Calculated properties

US2O9 [P-1]; r2SCAN+rVV10; enthalpy of formation -2.00 eV per atom
Sc5Cd4 [P63/mcm]; r2SCAN meta-GGA; enthalpy of formation -0.23 eV per atom
CaY3Ag4 [P4/mmm]; r2SCAN meta-GGA; enthalpy of formation -0.31 eV per atom
wolframite-type NiMoO4 [P2/c]; r2SCAN meta-GGA; enthalpy of formation -1.84 eV per atom [experiment: NiMoO4 (C2/m): formation enthalpy -251.3 kcal/mol (298 K)]
CuZnSb [F-43m]; r2SCAN meta-GGA; enthalpy of formation -0.03 eV per atom
LiMgAs [F-43m]; r2SCAN meta-GGA; enthalpy of formation -0.57 eV per atom
Ag2HgSI2 [Cmc2_1]; r2SCAN+rVV10; enthalpy of formation -0.26 eV per atom
ScHf2Sb [Cmcm]; DFT (PBEsol); enthalpy of formation -0.57 eV per atom
CeAg2Si2 [I4/mmm]; r2SCAN meta-GGA; enthalpy of formation -0.45 eV per atom
Pr2VO4(AsO4) [I-4m2]; r2SCAN meta-GGA; enthalpy of formation -2.89 eV per atom
Zr8Ti8Sb8O [Cm], nonmagnetic calculation; r2SCAN meta-GGA; enthalpy of formation -0.88 eV per atom
TaNb6Sb [Pm-3]; r2SCAN meta-GGA; enthalpy of formation -0.20 eV per atom
ZnGaAlO4 [P4122]; r2SCAN meta-GGA; enthalpy of formation -2.45 eV per atom
Bi4Sb2Te3 [P-3m1]; rev-vdW-DF2; enthalpy of formation -0.09 eV per atom
ZrW24Mo7 [Fm-3m]; r2SCAN meta-GGA; enthalpy of formation 0.00 eV per atom
Sb2S6O21 [P-1]; HSE06+D3; enthalpy of formation -1.27 eV per atom